Simulation summary

SrGa2O4 [P21/c], Mn on Ga's site / the study of a defect in HSE06 (with r2SCAN's lattice and size correction) / donor ionisation energy EC − ED calculated with HSE06: 3.12 eV / defect acceptor charge transition level (CTL) relative to EV from the HSE06 hybrid functional: 3.53 eV / depth of the deepest CTL from the closest band edge (HSE06 hybrid functional): 1.87 eV
Ca2Ge7O16 [P-4b2], Se on Ge's site / the study of a defect in HSE06 (with r2SCAN's lattice and size correction) / donor ionisation energy EC − ED calculated with HSE06: 3.05 eV / depth of the deepest CTL from the closest band edge (HSE06 hybrid functional): 2.06 eV
Bi4As2Se3 [P-3m1], W incorporated on the Bi sublattice / a hydrogen-like model (on r2SCAN+rVV10's band mass) (remark: a hydrogen-like estimate) / donor ionisation energy EC − ED calculated with HSE06: 0.00 eV / depth of the deepest CTL from the closest band edge (HSE06 hybrid functional): 0.01 eV
Ti2ON2 [P1], Co incorporated on the Ti sublattice / the study of a defect in HSE06 (with r2SCAN's lattice and size correction) / donor ionisation energy EC − ED calculated with HSE06: 0.92 eV / defect acceptor charge transition level (CTL) relative to EV from the HSE06 hybrid functional: 1.23 eV / depth of the deepest CTL from the closest band edge (HSE06 hybrid functional): 0.92 eV
In2SnO5 [Pnma], Ir on In's site / the study of a defect in HSE06 (with r2SCAN's lattice and size correction) / donor ionisation energy EC − ED calculated with HSE06: 0.25 eV / depth of the deepest CTL from the closest band edge (HSE06 hybrid functional): 1.03 eV
cuspidine-type Ga2La4O9, F incorporated on the O sublattice / the study of a defect in HSE06 (with r2SCAN's lattice and size correction) / donor ionisation energy EC − ED calculated with HSE06: 1.41 eV / defect acceptor charge transition level (CTL) relative to EV from the HSE06 hybrid functional: 3.97 eV / depth of the deepest CTL from the closest band edge (HSE06 hybrid functional): 1.41 eV
HgCdSeS [R3m], interstitial H / a hydrogen-like model (on r2SCAN's band mass) (remark: a hydrogen-like estimate) / donor ionisation energy EC − ED calculated with HSE06: 0.00 eV / depth of the deepest CTL from the closest band edge (HSE06 hybrid functional): 0.00 eV
ZrHf3O8 [P1], Ta incorporated on the Hf sublattice / the study of a defect in HSE06 (with r2SCAN's lattice and size correction) / donor ionisation energy EC − ED calculated with HSE06: 1.23 eV / defect acceptor charge transition level (CTL) relative to EV from the HSE06 hybrid functional: 5.05 eV / depth of the deepest CTL from the closest band edge (HSE06 hybrid functional): 1.23 eV